DFT results

- low-k organosilicate glass (SiCOH) with a 1:1 CH3:Si ratio (Si22C22O33H66 supercell), one NO molecule, site of lowest insertion energy in one supercell, nearest atom of the unperturbed glass 2.72 Å from its center, tightest contact O–H 2.57 Å, thermal motion neglected: r²SCAN+rVV10 (remark: the glass is a bond-switching model; the search can miss sites where the gas takes an electron or reacts) largest harmonic wavenumber of the guest species with the host immobilized 1970 cm⁻¹, harmonic wavenumber ν̃ of the 2nd highest guest mode in a rigid glass matrix 150 cm⁻¹, 3rd highest harmonic eigenfrequency of the guest with the glass immobilised 90 cm⁻¹, 4th highest harmonic frequency from the guest-only partial Hessian 80 cm⁻¹, 5th highest harmonic frequency from the guest-only partial Hessian 70 cm⁻¹, 6th highest harmonic frequency from the guest-only partial Hessian 50 cm⁻¹
- glassy MgSiO3, one H2O molecule, site of lowest insertion energy in one supercell, nearest atom of the unperturbed glass 2.4 Å from its center, tightest contact H–O 1.79 Å, thermal motion neglected: r²SCAN+rVV10 (remark: a learned potential made the glass; for the intact gas, which may also react with the glass) 7th highest harmonic frequency from the guest-only partial Hessian 370 cm⁻¹, 8th highest harmonic frequency from the guest-only partial Hessian 250 cm⁻¹, 9th highest harmonic frequency from the guest-only partial Hessian 220 cm⁻¹
- glassy Zr2Al2O7, one H2 molecule, at the top of the barrier in one periodic cell's bottleneck, closest contact 1.82 Å between H of the gas and O of the glass, opening centred 1.78 Å from the nearest atom of the undisturbed structure: r²SCAN+rVV10 (remark: a learned potential made the glass; for the intact gas, which may also react with the glass; the gas only turns or shifts at the saddle) largest harmonic wavenumber of the guest species with the host immobilized 4080 cm⁻¹, harmonic wavenumber ν̃ of the 2nd highest guest mode in a rigid glass matrix 1310 cm⁻¹, 3rd highest harmonic eigenfrequency of the guest with the glass immobilised 1090 cm⁻¹, 4th highest harmonic frequency from the guest-only partial Hessian 960 cm⁻¹, 5th highest harmonic frequency from the guest-only partial Hessian 930 cm⁻¹
- amorphous Si52N56H16 (a model of Si-rich SiN:H at 13 at.% H concentration), one N2 molecule, site of lowest insertion energy in one supercell, nearest atom of the unperturbed glass 2.24 Å from its center, tightest contact N–H 2.14 Å, thermal motion neglected: r²SCAN+rVV10 (remark: the glass is a bond-switching model; for the intact gas, which may also react with the glass) largest harmonic wavenumber of the guest species with the host immobilized 2460 cm⁻¹, harmonic wavenumber ν̃ of the 2nd highest guest mode in a rigid glass matrix 210 cm⁻¹, 3rd highest harmonic eigenfrequency of the guest with the glass immobilised 200 cm⁻¹, 4th highest harmonic frequency from the guest-only partial Hessian 180 cm⁻¹, 5th highest harmonic frequency from the guest-only partial Hessian 160 cm⁻¹, 6th highest harmonic frequency from the guest-only partial Hessian 100 cm⁻¹